NbBr4 + HBr abstraction channel of the gas-phase H + NbBr5 reaction
functional: PW6B95-D3(BJ)//ωB97X-D3(BJ)
remark: the same calculation in ωB97M-V missed its lab check on activation energies
298 K activation enthalpy for the doublet channel measured from the separated-reactant asymptote: -3.5 kJ/mol

amorphous InGaZnO4 of low density (5.24 g/cm³), O atom (neighbours Ga at 1.82 Å (which has 4 O), Zn at 1.94 Å (3 O), Zn at 1.96 Å (4 O); 2.62 Å from the defect) at interstitial H (charge -1; as H on metal; nearest metals Zn at 1.7 Å, Zn at 1.8 Å, Zn at 2.9 Å, In at 3.0 Å and Ga at 3.6 Å)
functional: HSE06 on r2SCAN geometries
remark: such values missed their lab check; a learned potential made the glass; usually not the lowest form at this charge; includes a lasting rearrangement of the glass; the sign means little, as η is near 1
¹⁷O quadrupole coupling C_Q (eQV_zz/h): 3.88 MHz
asymmetry ηQ of the quadrupole coupling tensor: 0.97

isolated neutral F–Ne atom pair, lowest electronic state found, relative to the separate atoms
functional: scalar-relativistic CCSD(T)
remark: not checked against measurements
interatomic potential energy U(r) at r = 0.07 Å: 11654.0 eV
interatomic potential energy U(r) at r = 0.1 Å: 6914.5 eV
interatomic potential energy U(r) at r = 0.125 Å: 4847.7 eV
interatomic potential energy U(r) at r = 0.15 Å: 3570.1 eV
interatomic potential energy U(r) at r = 0.2 Å: 2156.6 eV
interatomic potential energy U(r) at r = 0.25 Å: 1413.5 eV

amorphous mixed oxide of indium, gallium and zinc in the atomic proportions 1:4:1, O atom (bonded to 3 Ga; 3.04 Å from the defect) at an O vacancy (charge 0; the missing O was bonded to 1 In and 1 Ga; nearest metals Ga at 1.6 Å, In at 1.7 Å, Ga at 2.8 Å, Zn at 3.0 Å and Ga at 3.7 Å)
functional: DFT-r2SCAN
remark: such values missed their lab check; a learned potential made the glass
¹⁷O quadrupole coupling C_Q (eQV_zz/h): -3.81 MHz
asymmetry ηQ of the quadrupole coupling tensor: 0.86

a shorted capacitor of polar (Pca21) Hf0.5Zr0.5O2 (001) between W(110) electrodes, 8 cation planes thick, ordered alloy, bcc W strained to fit the film, abrupt single-domain model, polarization counted from cubic fluorite, with 1/2 N added for each outermost cation at its top interface
functional: LDA on r2SCAN+rVV10 geometries
remark: not checked against measurements
ΦBn(P↑) − ΦBn(P↓), averaged over both interfaces: -0.11 eV
Eup − E_down per unit area: -0.03 J m⁻²

SOCl2 on an otherwise clean Ir(111) surface, coverage 0.98 per nm², reacted: split into SO (on Ir) and 2 × Cl (on Ir), 2 S-Cl bonds opened
functional: vdW-DF2
shortest bond length between an S atom of the adsorbate and an Ir atom of the surface: 2.36 angstrom

the gas-phase dissociative ionization e⁻ + CF2=CH → CF2C⁺ + H + 2 e⁻, parent molecule: 2,2-difluorovinyl radical
functional: r2SCAN-D4//ωB97X-D3(BJ)
remark: not checked against measurements
thermochemical onset at 0 K: 15.30 eV

amorphous oxide of Ga and Zn in the atomic ratio 1:2, O atom (bonded to 2 Ga and 1 Zn; 2.76 Å from the defect) at interstitial H (charge -1; as a hydroxyl; nearest metals Zn at 2.4 Å, Ga at 2.5 Å, Zn at 2.5 Å, Zn at 2.5 Å and Ga at 3.0 Å)
functional: LAK on r2SCAN geometries
remark: such values missed their lab check; a learned potential made the glass; metals trap two of the electrons, and in HSE06 such forms are almost never as stable as charge +1
¹⁷O quadrupole coupling C_Q (eQV_zz/h): 4.59 MHz